Calculated properties

MnCo<sub>4</sub>Ni<sub>4</sub> (space group I4/mmm, No. 139) | HSE | calculated band gap: 0.00 eV
Pt<sub>4</sub>AuCu (space group P4/mmm, No. 123) | PET-OMat-S (machine-learned potential) | lowest Γ-point phonon frequency excluding acoustic modes (imaginary reported as negative): 43.89 1/cm
Ga<sub>7</sub>P<sub>2</sub>As<sub>4</sub>Sb (space group Cm, No. 8), neutral Ga-on-As antisite (GaAs) (site 4 of 4), 42-site supercell | rMS-RPBEl | calculated highest occupied to lowest unoccupied eigenvalue gap: 0.000 eV
hexagonal YH3O3 (space group P63/m) | DFT-LDA | E<sub>f</sub>: -2.37 eV/atom; vs measured: formation enthalpy -1435 kJ/mol (298 K)
Ti<sub>2</sub>WIn (space group P4/mmm, No. 123), neutral W-on-Ti antisite (WTi), 32-site supercell, all Δμ = 0 relative to the elemental phases | PET-OMat-S (machine-learned potential) | defect formation enthalpy ΔH<sub>f</sub>: 0.90 eV
Li<sub>2</sub>NbO<sub>3</sub> (space group C2/m, No. 12) | SevenNet-0 (machine-learned potential) | lowest Γ-point phonon frequency excluding acoustic modes (imaginary reported as negative): 100.6 1/cm
fluorite-type PtSn2 (space group Fm-3m), Ta substituting for Sn, 1 in 16 | GGA-PBEsol | near-Fermi-level density of states (DOS, window half-width ≈ 0.4 eV): 0.388 states/eV per atom
CaMgIn (space group Pnma) | MS-B86bl | near-Fermi-level density of states (DOS, window half-width ≈ 0.4 eV): 0.589 states/eV per atom
Sc<sub>2</sub>Ir<sub>3</sub>Rh<sub>3</sub>B<sub>4</sub> (space group P2/m, No. 10), Pt substitutional on Rh (PtRh) (site 1 of 3), 1 of 6 replaced | r²SCAN | ΔE<sub>sub</sub>: 0.16 eV
Ir<sub>4</sub>Pt<sub>2</sub>AlCo<sub>5</sub> (space group I4/mmm, No. 139) | r²SCAN (remark: doubtful) | incompressibility: 238 GPa
ScNi<sub>4</sub>Zn (space group F-43m, No. 216), neutral vacant Ni site (VNi), 24-site supercell | mBEEF | near-Fermi-level density of states (DOS, window half-width ≈ 0.4 eV): 0.742 states/eV per atom
ScAl<sub>2</sub>Si<sub>2</sub> (space group P-3m1, No. 164), Mn substitutional on Sc (MnSc), doped with 7.14% manganese | BEEF-vdW | spin polarization near E<sub>F</sub>: -4.84 % | total magnetization of the cell: 3.914 μB | maximum local spin moment: 3.753 μB
Zr<sub>2</sub>TaSe<sub>4</sub>STe (space group Cm, No. 8) | rev-vdW-DF2 (remark: doubtful: it includes the strain energy of another functional's geometry) | E<sub>f</sub>: -1.17 eV/atom
Sr2AlNbO6 (space group Fm-3m), In substituting for Nb, 1 in 4 | MS-PBEl (remark: doubtful: the moment doesn't fit the electron count, so bands are partly filled on this k-mesh) | calculated largest gap near E<sub>F</sub>: 3.122 eV | calculated highest occupied to lowest unoccupied eigenvalue gap: 0.000 eV
Hf<sub>2</sub>PtSe<sub>4</sub>Te<sub>2</sub>, neutral Pt-on-Se antisite (PtSe) (site 3 of 4) in a sheet, 27-site supercell, all Δμ = 0 relative to the elemental phases | PET-MAD-S 1.6 (machine-learned potential) | defect formation enthalpy ΔH<sub>f</sub>: 2.05 eV
Ca<sub>2</sub>NCl(11-20) slab (space group P6<sub>3</sub>/mmc, No. 194), d<sub>slab</sub> = 5.4 Å | r²SCAN | CBM depth below vacuum: 1.85 eV
Sr2HfSnO6 (space group I4/m) | SevenNet-0 (machine-learned potential) (remark: without LO-TO splitting) | top zone-centre optical mode: 751 1/cm
kesterite-type Cu<sub>2</sub>ZnSnSe<sub>4</sub>, Au substitutional on Sn (AuSn), 1 of 5 replaced | r²SCAN | lattice parameter along the a axis: 5.676 angstrom | unit-cell edge length c: 11.37 angstrom | mean dopant–neighbour distance over the 4 closest atoms: 2.552 angstrom | lattice volume change on a per-atom basis: -0.878 %
ZrNbO<sub>4</sub> (space group C2/m, No. 12) | r²SCAN | lattice parameter along the a axis: 13.45 angstrom | unit cell dimension b: 3.884 angstrom | unit-cell edge length c: 6.869 angstrom
MnFe<sub>5</sub>CoNi (space group Immm, No. 71), neutral H in an interstitial position (H<sub>i</sub>), 32-site supercell, all Δμ = 0 relative to the elemental phases | optPBE-vdW (remark: doubtful: it includes the strain energy of another functional's geometry) | defect formation enthalpy ΔH<sub>f</sub>: 0.33 eV
Ag7Sn (space group Fm-3m), neutral Sn-on-Ag antisite (next to 10 Ag and 2 Sn), 32-atom cell, Sn-rich | HSE (remark: doubtful: it includes the strain energy of another functional's geometry) | defect formation enthalpy ΔH<sub>f</sub>: 0.47 eV
Al<sub>2</sub>Si<sub>2</sub>P<sub>3</sub>Br<sub>3</sub> (space group P31m, No. 157), freestanding sheet, 1-layer-thick film | rev-vdW-DF2 | energy of cleavage: 0.25 J m⁻²
LaCoBC(001) slab (space group P4/nmm, No. 129), d<sub>slab</sub> = 7.7 Å | HSE (remark: doubtful: the cells may be in different spin or electronic states, so their differences needn't come from the stated change) | near-Fermi-level density of states (DOS, window half-width ≈ 0.2 eV): 0.105 states/eV per atom | spin polarization near E<sub>F</sub>: -15.32 % | maximum local spin moment: 1.361 μB
Rh<sub>2</sub>ZnIn<sub>2</sub>(100) slab (space group P4/mbm, No. 127), d<sub>slab</sub> = 13.0 Å | vdW-DF3-opt1 | WF: 4.49 eV
Mo<sub>2</sub>WPt<sub>6</sub>Cu<sub>3</sub> (space group Cmmm, No. 65) | r²SCAN | cell volume per atom: 14.3 Å³ per atom
LaZnIn (space group P63mc), Ag substituting for Zn, 1 in 8 | HSE | ΔE<sub>sub</sub>: 0.44 eV
Sc<sub>3</sub>Pt<sub>2</sub>(10-10) slab (space group P-3m1, No. 164), d<sub>slab</sub> = 15.7 Å | PBEsol+SOC | near-Fermi-level density of states (DOS, window half-width ≈ 0.2 eV): 0.779 states/eV per atom
CuAg<sub>3</sub>Cd<sub>2</sub>Si<sub>2</sub>Te<sub>8</sub> (space group C2, No. 5) | r²SCAN | electron band mass: 0.09 mₑ
tetragonal CuBa$_2$TeO$_6$ (space group I4/mmm, #139), neutral oxygen self-interstitial ($\mathrm{O_{i}}$), supercell size: 30 atoms, reference: pure elements | r²SCAN (remark: doubtful: it includes the strain energy of another functional's geometry) | defect formation enthalpy ΔH<sub>f</sub>: 1.92 eV
MgCr<sub>3</sub>VS<sub>8</sub> (space group R3m, No. 160), Ti substitutional on Cr (Ti<sub>Cr</sub>), 1 of 6 replaced | MACE-MPA-0 (machine-learned potential) | ΔE<sub>sub</sub>: -2.05 eV
HfCoNiGa (space group F-43m, No. 216), Hg substitutional on Ga (HgGa), 1 of 8 replaced | r²SCAN | ΔE<sub>sub</sub>: 1.43 eV
Li<sub>2</sub>BaSrBi<sub>2</sub>(11-20) slab (space group P-3m1, No. 164), d<sub>slab</sub> = 4.9 Å | r2SCAN+SOC (remark: doubtful: it includes the strain energy of another functional's geometry) | surface formation energy: 0.55 J m⁻²